DFT results

## Ga$_{8}$Se$_{5}$S$_{3}$ (space group P3m1)
HISS results
calculated widest gap near the Fermi level: 2.284 eV
calculated gap between filled and empty levels: 2.284 eV

## Mg$_{3}$WO$_{6}$ (space group P2$_{1}$/c)
r²SCAN results
formation energy: -2.72 eV/atom

## Nb$_{2}$Mo$_{2}$O$_{11}$ (space group R$\bar{3}$m), Mo-site W (WMo), site fraction 1/4
optB88-vdW results
remark: doubtful: it includes the strain energy of another functional's geometry
substitution energy: -0.65 eV

## TaRuPt$_{2}$ (space group P4/mmm), neutral Pt-on-Ru antisite defect (PtRu), 32-atom cell, μ$_{i}$ = μ$_{i}$(pure element)
r²SCAN results
formation energy: -0.28 eV

## HfZr$_{2}$S$_{6}$ (space group R$\bar{3}$), free-standing 2D crystal, thickness 1 layer
HSE06+D3 results
electron affinity: 5.02 eV

## Na₂UI₆ (space group R-3)
rVV10 results
remark: doubtful: the run may have ended in a false, metastable or unconverged electronic or spin state
lattice constant a: 7.715 Å
lattice constant c: 20.68 Å
density: 4.886 g/cm³
mean distance to the nearest neighbour: 3.085 Å
mean spacing of the layers: 6.894 Å

## MgZnTe2 (space group Pna21), (010) surface, 4.4 Å film
PBEsol results
ionization potential: 5.86 eV

## La2TiRh4Si3 (space group C222)
r²SCAN results
lattice constant a: 5.867 Å
lattice constant b: 5.868 Å
lattice constant c: 10.40 Å